DFT results

α-quartz SiO2(0001) slab at a geminal hydroxyl coverage of 9.7 OH/nm², etch step (*O)SiF3 + COF2(g) → *OCOF + SiF4(g) (COF2 breaking the last Si-O back bond; once the site has reacted with 1 HF), 1.44 nm² cell / rev-vdW-DF2//r²SCAN+rVV10 (remark: not checked against measurements; includes a rearrangement after desorption) / desorption energy of the gas-phase product -0.31 eV
2×1-reconstructed Si(001) with all other surface sites terminated by H, reaction SnH2* → Sn* + H2(g) (elimination from an adsorbed fragment; the group's H leaves with one of its own H atoms) bridging neighbouring atoms of two dimers in one row (Si and Si), 2.36 nm² cell / HSE06-D3(BJ)//r²SCAN+rVV10 with a ωB97M-V cluster correction (remark: not checked against measurements; includes a rearrangement after desorption) / desorption energy of the gas-phase product -0.23 eV
hydroxylated m-HfO2(-111) (2.3 terminal OH nm⁻², 2.3 bridging OH nm⁻²), reaction O-H* + HfCp(NMe2)3 → O-Hf(C5H5)(NMe2)2* + HNMe2 (first ligand exchange), 1.31 nm² cell / r²SCAN+rVV10 (remark: not checked against measurements; includes a rearrangement after desorption; other bonds change too) / desorption energy of the gaseous product -0.26 eV
Mo(110) with 0.9 F per nm² on its terrace, etch step *MoF3 + *F → MoF4(g) (the Mo is an adatom, and takes F from the terrace), 1.12 nm² cell / rev-vdW-DF2//r²SCAN+rVV10 (remark: not checked against measurements; a structure isn't fully relaxed; the open-shell product is less sure) / negative of the adsorption energy of the gaseous product in its most stable adsorbed form found 4.32 eV
(0001) face of beta-Si3N4 bearing 6.0 fluorine atoms and 6.0 NH per square nanometer, etch step (*N)SiF3 + *Si-F → *N-*Si + SiF4(g), where the two that stay were already bonded before the step (SiF4 leaving, with a neighbour's F; once the site has reacted with 2 HF), 1.50 nm² cell / HSE06-D3(BJ)//r²SCAN+rVV10 (remark: r2SCAN+rVV10 missed its lab check on desorption; the product is barely a minimum) / product desorption energy 0.39 eV
rebonded SB-stepped Si(001)-2×1 surface (otherwise bare), reaction CH3* + H* → CH4(g) (recombinative desorption) at the two atoms of the upper terrace's last dimer (Si-CH3 and Ge-H), 4.73 nm² cell / rev-vdW-DF2//r²SCAN+rVV10 (remark: not checked against measurements; a structure isn't fully relaxed; its electronic state is in doubt; other bonds change too; the steps were kept buckled, though a level form with spins is lower in some methods) / desorption energy of the gaseous product -0.04 eV